crystal & method & remark & reaction energy at infinite separation of the adsorbed species [eV] \\
\hline
elementary step NHN* + * → N$_{2}$* + H* on Ru(10$\bar{1}$5) & r2SCAN+rVV10//rev-vdW-DF2 & not checked against measurements & -0.28 \\
the reaction SiHCH3* → CH3* + SiH* on Si-terminated NiSi2(111) & r2SCAN+rVV10//rev-vdW-DF2 & not checked against measurements & -0.27 \\
the reaction AlHF* → AlF* + H* on Al/Rh-terminated RhAl(110) & rev-vdW-DF2 & this method puts whole depositions too far uphill; a bond is so stretched that an adsorbate may be little more than its pieces & -0.15 \\
elementary step CH$_{2}$CH* → CH$_{2}$C* + H* on the Ru/Si-terminated (110) surface of RuSi in the CsCl structure type & RPBE//rev-vdW-DF2 & not checked against measurements & 0.08 \\